Calculated properties

compound	symmetry	case	functional	remark	result
cyclo-CH2CH2CHCHCH2CHCHCH ethylcyclopentadienyl Rh species adsorbed on Rh(100)	-	-	r2SCAN+rVV10//rev-vdW-DF2	the same calculation in rev-vdW-DF2 missed its lab check; a bond is so stretched that an adsorbate may be little more than its pieces	formation energy E_f with respect to solid rhodium and gaseous CH4 and H2 12.73 eV
orthorhombic RhSi (rhodium silicide)	Pnma	substitutional Fe impurity at the Rh site, chemical-potential range limited by precipitation of the pure elements or by vacancies forming spontaneously, without other compounds as competing phases	r2SCAN meta-GGA	not checked against measurements	solution energy of Fe under Rh-rich conditions, relative to bulk Fe 1.42 eV; solution energy of Fe under Si-rich conditions, relative to bulk Fe -0.27 eV
glassy SiO_x at x = 1.75 (Si40O70 structural model)	-	reaction Si-Si + NH3 → Si-NH2 + H-Si of one molecule with one Si-Si bond, one scissile bond of 2.37 Å chosen for a low-energy transition state, 2 O and 2 Si around the attacked Si, 3 O and 1 Si around the leaving Si at 103°, 112° and 117° to the scissile bond	PBE0-D3(BJ) on r2SCAN+rVV10 geometries	the glass is a bond-switching model	computed supercell bandgap at the Γ point prior to insertion of the molecule 6.37 eV; computed Eg(Γ) of the cell in the reactant complex 6.68 eV; computed Eg(Γ) at the transition state 5.95 eV; computed Γ-point band gap of the product supercell 7.36 eV
hydroxylated α-cristobalite SiO2(101) (single silanols, 4.9 OH/nm²)	-	reaction Mg-O-H* + Ti(OMe)4 → Mg-O-Ti(OMe)3* + MeOH (next cycle's ligand exchange; following O-H* + MgCp2 → O-Mg(C5H5)* + CpH and then O-Mg(C5H5)* + H2O → O-Mg(OH)* + CpH; the grafted Mg is bonded to two O and one OH of the surface), cell area 1.63 nm²	r2SCAN+rVV10	the starting surface has a lower form	vacuum-aligned highest occupied eigenvalue of the slab in the final state without any gas-phase product -6.61 eV; position of the reacted slab's lowest empty electronic state relative to E_vac after release of any product gas -2.09 eV; reaction-induced change in the cell's outward surface dipole, with any gaseous byproduct removed, relative to the surface before the step 0.75 e Å
Cl-terminated m-HfO2(-111) (9.2 Cl nm⁻²)	-	reaction Hf* + 4 Cl* + PF3(g) → Hf vacancy + HfCl4(PF3)(g) at a top Hf atom (originally bonded to 4 O and 3 Cl), 1.31 nm² supercell	HSE06-D3(BJ)//r2SCAN+rVV10	not checked against measurements; includes the strain of a crowded layer; may include a rearrangement of the surface	overall ΔE per removed atom 1.58 eV
SiH3(NMe2) adsorbed on Ge(100)-(2×1), with one SH and one H on each dimer, and every SH on the same side of the row	-	molecularly adsorbed at 0.78 per nm²	ωB97M-V//r2SCAN+rVV10	not checked against measurements; at best metastable, as a reacted form is lower in r2SCAN+rVV10	E_ads (negative for stable adsorption) -0.52 eV
amorphous ternary oxide containing indium and zinc in a mole ratio of 2 to 1	-	O atom (neighbours In at 2.11 Å (which has 5 O), In at 2.16 Å (5 O), In at 2.19 Å (6 O), In at 2.31 Å (6 O); 2.42 Å from the defect) at an O vacancy (charge 0; the missing O was bonded to 4 In; nearest metals In at 2.0 Å, In at 2.0 Å, In at 2.5 Å, In at 2.6 Å and In at 3.3 Å)	r2SCAN with half a core hole	such values missed their lab check; a learned potential made the glass; it may ionize in a larger cell; includes a lasting rearrangement of the glass	O K-edge absorption onset shift relative to the same atom without the defect -0.35 eV; O K-edge XANES centroid shift (same atom, with defect minus without) -0.32 eV
solid C14H29BN2 (SMILES C#CB(N(C(C)C)C(C)C)N(C(C)C)C(C)C)	-	molecular crystal, space group Pbca, Z = 8	rev-vdW-DF2	this method missed its lab check on differences between like compounds; this functional's sublimation energies depend on the pseudopotentials	static energy of sublimation ΔE_sub, phonons and molecular vibrations excluded 103.4 kJ mol⁻¹; approximate solid-to-gas enthalpy change at 298 K (static energy change − 2RT) 98.4 kJ mol⁻¹; intermolecular cohesive energy (molecules fixed in their crystal conformation) 106.8 kJ mol⁻¹; energy of the gas-phase optimised molecule relative to the isolated molecule in its crystal conformation -3.4 kJ mol⁻¹
one additional N atom incorporated in an amorphous Ti35Si22N43 matrix	-	one amorphous cell, bottleneck saddle of the minimum-barrier percolation path, Si 1.71 Å, Ti 1.92 Å, Ti 2.15 Å nearby, zero-point energy excluded	RPBE on rescaled r2SCAN geometries	not checked against measurements; exchange with the host's own atoms wasn't searched, and may be easier; for H in metallic glasses such barriers are mostly above the measured ones; a learned potential made the glass	energy barrier to permeation per permeating atom measured from gas-phase N2 1.52 eV
HfO2:Sn (Pca2₁, Sn on 6.25% of cation sites)	-	biaxially strained (-2%) (001) film, single Hf30Sn2O64 SQS, coherent polarization reversal, O-crossing path through Pbcm (cation planes traversed)	r2SCAN+rVV10	-	average volume per cation in the transition-state structure 31.97 Å3; computed VBM–CBM gap (at the transition state) 4.4 eV
the reaction WCp2* + O* → W(Cp)* + cyclo[CH(O)CHCHCHCH]* on W(110)	-	-	harmonic transition-state theory on RPBE//rev-vdW-DF2	an adsorbate's ring lies on the surface, and has nearly left its metal; the saddle is only one stage's, and another may be higher; DFT didn't follow the whole path	log10 k_fwd (s⁻¹ per site, unit coverages) at 200 °C -12.3; log10 k_fwd (s⁻¹ per site, unit coverages) at 300 °C -7.9; log10 k_fwd (s⁻¹ per site, unit coverages) at 400 °C -4.9
O dangling bond (backed by one Al) with added H near the interface of amorphous Al2O3 on monolayer MoS2	-	0.3 Å into the a-Al2O3 from interface 2	HISS	one site in one model; a nearby site is lower; a lower state of another sort isn't counted; includes a wider rearrangement of the stack; a lower structure may be missing; not checked against measurements	binding energy relative to a free H atom, positive if bound, Fermi level at the conduction-band bottom of 1L MoS2 4.31 eV
amorphous ternary oxide containing indium and zinc in a mole ratio of 1 to 2	-	In atom (bonded to 4 O; to 5 O without the defect; 3.12 Å from the defect) at interstitial H (charge -1; as a hydroxyl; nearest metals Zn at 2.3 Å, In at 2.4 Å, Zn at 2.5 Å, Zn at 2.6 Å and In at 3.1 Å)	r2SCAN meta-GGA	such values missed their lab check, which had only other elements; a learned potential made the glass; it may ionize in a larger cell; metals trap two of the electrons, and in HSE06 such forms are almost never as stable as charge +1; includes a lasting rearrangement of the glass	¹¹⁵In C_Q 193 MHz; EFG asymmetry parameter η 0.87
Ag adatom on freestanding pristine 1H-MoS2 monolayer, biaxially stretched by 2%	-	-	r2SCAN+rVV10	not checked against measurements	activation energy for penetration of the sheet from its lowest-energy site 4.75 eV
cubic GaP (gallium phosphide)	F-43m	pure shear stress on the (111) plane in the [-1-12] direction	r2SCAN meta-GGA	-	E_strain at shear strain γ = 35% 390.7 meV per atom
SiH3Cl(a) → SiH2Cl(a) + H(a) on Si-terminated t-WSi2(112) predosed to a coverage of 16.9 F atoms/nm²	-	supercell area of 1.24 nm²	r2SCAN+rVV10//rev-vdW-DF2	the same calculation in rev-vdW-DF2 missed its lab check on clean surfaces' barriers; the layer has a lower arrangement that the search missed; the barrier may be too high, as the path starts above the reactants' lowest state; the surface itself rearranges; the layer rearranges into a higher form than its reference, and a lower one may exist; may include a further rebuilding of the surface	transition-state energy referenced to the vapor-phase reactant 2.13 eV
clean Pd(111) surface after uptake of 11.4 F atoms/nm²	-	reaction HF(g) → F(surface) + 1/2 H2(g), 0.79 nm² supercell	RPBE//r2SCAN+rVV10	r2SCAN+rVV10 missed its lab check; a rebuilt layer, which a real surface needn't reach; its electronic state is in doubt; r2SCAN+rVV10's magnetism here may be an artefact	mean ΔE_rxn from zero up to this coverage 1.03 eV
gas-phase formation of Ti(CH3O)Cl3 and CH4 from Ti(CH3)Cl3 and CH3OH by protonolysis	-	-	PW6B95-D3(BJ)//ωB97X-D3(BJ)	the same calculation in ωB97M-V missed its lab check on activation energies	activation enthalpy ΔH‡ at 298 K for the singlet pathway from isolated reactants 33.8 kJ mol⁻¹
reactant complex of the gas-phase ligand exchange Cu(dmap)2 + Al(CH3)2Cl → Cu(dmap)Cl + Al(dmap)(CH3)2	-	doublet; dmap: 1-dimethylamino-2-propoxide	ωB97M-V//ωB97X-D3(BJ)	not checked against measurements	enthalpy change from the free reactants at 298 K -194.5 kJ mol⁻¹
a-InGaZnO (In:Ga:Zn = 2:1:1)	-	O atom (bonded to 3 In and 1 Zn; to 3 In and 1 Ga without the defect; 2.68 Å from the defect) at an O vacancy holding two H (charge 0; as two H on metals; the missing O was bonded to 1 In, 2 Ga and 1 Zn; nearest metals Ga at 1.7 Å, Zn at 1.8 Å, In at 2.2 Å, Ga at 3.1 Å and In at 3.7 Å)	HSE06 on r2SCAN geometries	such values missed their lab check; a learned potential made the glass	nuclear quadrupole coupling constant C_Q of ¹⁷O 2.48 MHz
SiH3N(CH3)2 on Ni/Si-terminated NiSi(111) in the presence of preadsorbed N(CH3)2 (3.5 × 10¹⁴ cm⁻²)	-	supercell area of 1.16 nm²	rev-vdW-DF2	this method missed its lab check on clean surfaces; an adsorbed state may be short-lived	adsorption energy (negative values indicate binding) -0.37 eV
initially clean hexagonal La2O3(0001) slab in which 5.8 O nm⁻² have each been replaced by 2 Cl	-	1.20 nm² supercell	r2SCAN+rVV10	a rebuilt layer, which a real surface needn't reach	number of cleaved back bonds in the supercell 18
Mo(PF3)6(a) → Mo(PF3)5(a) + PF3(a) on Mo(110) precovered with 8.0 × 10¹⁴ CO/cm²	-	supercell area of 1.75 nm²	RPBE//rev-vdW-DF2	-	transition-state energy referenced to the vapor-phase reactant 1.92 eV
gas-phase dissociation InMe2(dmp) → InMe(dmp) + CH3	-	dmp: 3-dimethylaminopropyl	CCSD(T)//ωB97X-D3(BJ)	not checked against measurements	bond dissociation energy D_0 2.83 eV
surface step Al(acac)(CH3)2* → Al(acac)(CH3)* + CH3* over Pt(111)	-	acac: acetylacetonate	harmonic transition-state theory on rev-vdW-DF2	this method missed its lab check on barriers	base-10 logarithm of the per-site reverse rate constant in s⁻¹ at 300 °C and unit coverages 0.1; common logarithm of the reaction probability per molecule striking the surface from the gas at 300 °C 0.0
bare (111)-oriented copper surface	-	O atom (in CO; bonded to C) of the adsorbed product of the step Ni(CO)4 → Ni(CO)3* + CO*, adsorbed at an areal density of 1.14/nm²	r2SCAN+rVV10	the product may have lower forms	oxygen–carbon bond length 1.16 Å; height relative to the topmost heavy atom of the surface before adsorption 2.6 Å
3C-SiC (space group F-43m) doped with 1.5×10²¹ cm⁻³ Cd occupying 3.12% of the Si sites	-	periodic neutral impurities, r2SCAN lattice of the undoped host, spin-orbit coupling neglected	HSE06 on r2SCAN geometries	not checked against measurements; one dopant per cell can't show mixed charge states	number of delocalized host-band carriers per dopant atom 0.00
hydroxylated α-Al2O3(0001) surface with 15.3 bridging OH groups per nm²	-	band of the O-H stretch of weakly hydrogen-bonded OH bonded to two Al (the higher in wavenumber of 2 such; one mode per cell) at the reacting site before the step O-SiMe3* + AlMe3 → O-AlMe2* + SiMe4 (earlier: SiMe3(NMe2) binds at O-H and loses NMe2 as HNMe2), 1.4 nm² surface cell	GGA-PBEsol	not checked against measurements; rough, from few k-points	infrared band strength per cell, summed over the two in-plane axes 18 km/mol
aqueous oxidation of the Ge-Ge bond of Ge(OGeH3)(GeH3)2-GeH3 (a cluster model of germanium under its native oxide) by H2O2	-	one-step oxidation, [etchant] = 1 M, 3 extra explicit H2O	B3LYP-D4/C-PCM	this method missed its lab check; ωB97M-V's barriers for Ge and SiGe are far above those from measured etch rates	Gibbs free energy rise ΔG (25 °C, between the two barrier-defining points of ωB97M-V) 139.9 kJ mol⁻¹
gas-phase ligand-exchange reaction Co(CH2CHCH2)(CO)3 + SiCl4 → CoCl(CO)3 + SiCl3CH2CHCH2	-	-	ωB97M-V//ωB97X-D3(BJ)	not checked against measurements	enthalpy of the singlet transition state for step 1 of 2 relative to the separated reactants at 298 K 156.8 kJ mol⁻¹
Me-amd adsorbed on Al-terminated NiAl(100)	-	Me-amd: N,N'-dimethylacetamidinate	optB88-vdW//rev-vdW-DF2	the same calculation in rev-vdW-DF2 missed its lab check	energy of formation from CH4(g), NH3(g) and H2(g) 1.34 eV
zinc-blende SiGe	-	interstitial Mn atom, an ordered alloy, charge +1, spin 2, about C3v symmetry, nucleus: Mn with 4 Si at 2.40 to 2.52 Å and 6 Ge at 2.81 to 2.83 Å, part of the defect and with the most spin	PBEsol on HSE06 geometries	not checked against measurements	⁵⁵Mn quadrupole coupling constant CQ -35.4 MHz